crystal, symmetry, case, functional, remark, result
monoclinic C2SiW, Pm, uniaxial [010] strain of +1.5%, PBE, -, longest Si bond length in the first coordination shell 1.986 Å; average lateral strain -0.409 %
Pt4S3Se4Te, Cm, -, PBE+D3(BJ), -, atomic volume 20 Å³ per atom
trigonal Al2SSe3Tl2, P3m1, -, PET-OMAD-S+D3(BJ) (machine-learned potential), -, enthalpy of formation -0.4 eV per atom
rhombohedral Al2AsSb, R3m, -, PBE+D3(BJ), -, enthalpy of formation -0.2 eV per atom
monoclinic HfN6Nb5, C2/m, uniaxial [100] strain of +0.75%, SevenNet-0 (machine-learned potential), -, atomic volume 11 Å³ per atom
orthorhombic Al2AsB2N3, Pmm2, 4 GPa, mBJ, -, average electron effective mass 0.41 m_0
cubic CdIn4O8Zn, F-43m, uniaxial [001] strain of +0.75%, r²SCAN, doubtful, hole effective mass (harmonic mean over directions) 2.696 m_0
tetragonal GeMoSi, I4mm, uniaxial [001] strain of +0.75%, MACE-MPA-0 (machine-learned potential), -, atomic volume 15 Å³ per atom
tetragonal Mg4SeTe3, P-4m2, -, PBE+D3, -, enthalpy of formation -0.9 eV per atom
cubic N2ScY, Fd-3m, -, PBEsol, -, enthalpy of formation -1.9 eV per atom
tetragonal GeMn6Si, P4/mmm, -, PBE, not the ground state, calculated electronic band gap 0.0 eV
monoclinic CdSe3TeZn3, Cm, -, Stillinger-Weber (force field), -, atomic volume 25 Å³ per atom